Computed values

[r2SCAN] HfZr₂N (space group Immm): hyperbolic bandwidth = 0.16 eV, average interband ε₂ between 800 and 2500 nm = 27
[r2SCAN] Y4NiPd (space group C2/c): ε″ (interband, 3 eV) = 10, ε″ (interband, 5 eV) = 5.8
[r2SCAN+U+rVV10 shifted to the HSE06 gap] CsMnInBr4 (space group P21/m): n (E ∥ b, λ = 589 nm) = 1.98, n at 589 nm along the indicatrix axis 47° from the crystallographic c axis = 2.02, n(589 nm) at 22° from the a axis = 2.08
[HSE06] Rh₂Te₂IBr (space group Cm): theoretical minimum direct energy gap = 1.24 eV, theoretical band gap in the presence of spin-orbit coupling = 1.05 eV, theoretical smallest same-k valence-to-conduction gap with SOC = 1.09 eV
[r2SCAN] La₄CoCu (space group P2₁/m): CIELAB lightness L* = 83, CIELAB a* = -1, b* = 3, C* value in CIELAB color space = 3
[r2SCAN] SrAl(PO₄)₂ (space group P3̄m1): absorption cross section per particle volume (C_abs/V) for a small sphere immersed in water, 400 to 700 nm = 4.1 μm²/μm³, absorption cross section per particle volume (C_abs/V) for a small sphere immersed in water, 700 to 1350 nm = 12 μm²/μm³
[r2SCAN+rVV10] C₃₀H₂₄CuN₆O₁₀S₂ (space group P1̄): nearest-neighbour C–S distance = 1.75 angstrom, nearest-neighbour Cu–O distance = 1.96 angstrom
[r2SCAN] La₄RuAg (space group F4̄3m): ε″ (interband, 0.5 eV) = 124, ε″ (interband, 0.75 eV) = 69, ε″ (interband, 1 eV) = 53, ε″ (interband, 1.25 eV) = 39, ε″ (interband, 1.5 eV) = 32, ε″ (interband, 2 eV) = 20
[r2SCAN] Zr4InGaC2 (space group P-6m2): mean atomic volume = 17.7 Å3/atom
[r2SCAN] NbNi3Si2 (space group C2/m): average interband ε₂ between 800 and 2500 nm = 36
[r2SCAN] Sc₅Zn₂Sb (space group I4/mcm): wavelength of the dip in R(λ) = 410 nm, R at the reflectance dip = 34 %
[r2SCAN+rVV10] La₆Sb₃AsSe₂ (space group C2/m): average QTAIM charge of La = 1.60 e, average QTAIM charge of Sb = -1.64 e, average QTAIM charge of As = -1.76 e, average QTAIM charge of Se = -1.44 e
[r2SCAN] ordered Hf₀.₅Zr₀.₅ (space group C2/m): Hf 5d PDOS per atom integrated over occupied states = 3.0, mean energy of the filled hafnium 5d states measured from the Fermi level = -1.67 eV, Zr 4d PDOS per atom integrated over occupied states = 3.1, mean energy of the filled zirconium 4d states measured from the Fermi level = -1.66 eV
[r2SCAN] Nb₁₂AuSn₃ (space group Pmmm): Sn 5p PDOS per atom integrated over occupied states = 2.8, mean energy of the filled tin 5p states measured from the Fermi level = -3.31 eV
[r2SCAN] Li₄CrSbPo₂O₁₂ (space group P1): ΔE to next VB (same spin) = 0.17 eV
[r2SCAN+U] Cu₂NiGeO₄ (space group Fmm2): mean atomic volume = 11.6 Å3/atom
[r2SCAN+U] CoMnPtO₆ (space group P3̄1c): average QTAIM charge of Co = 1.56 e, average QTAIM charge of Mn = 2.03 e, average QTAIM charge of Pt = 1.83 e, average QTAIM charge of O = -0.91 e
[r2SCAN+rVV10] Mn₃Te₈ (space group R3̄): mean atomic volume = 28.3 Å3/atom
[r2SCAN] Ba₂Au₅In₃ (space group P4̄m2): real part of the dielectric function at 633 nm = -11, ε_2 at 633 nm = 17
[r2SCAN] Li₃Sc₃USe₈ (space group R3̄m): m_e* = 2.70 mₑ
[r2SCAN] ZnAlAsSe (space group R3m): modulus of elasticity in shear = 37.5 GPa, modulus of elasticity = 95.5 GPa, Poisson coefficient = 0.27, crystal density = 4.49 g cm⁻³, B = 69.8 GPa, elastic anisotropy index Aᵁ = 0.63
[r2SCAN] Mg₃HfNi₈ (space group R3m): absorption cross section per particle volume (C_abs/V) for a small sphere immersed in water, 400 to 700 nm = 20 μm²/μm³, absorption cross section per particle volume (C_abs/V) for a small sphere immersed in water, 700 to 1350 nm = 4.3 μm²/μm³
[r2SCAN] Rb4Au3Cd (space group Pmm2): ρλ product along the least favorable axis = 209 ×10⁻¹⁶ Ω m²
[r2SCAN] MgH₂Se₂O₈ (space group P2₁/c): m_e* along b = 0.60 mₑ, conduction-band effective mass at 3° from the a axis = 0.62 mₑ, m_e* at 3° from the ab-plane normal = 0.69 mₑ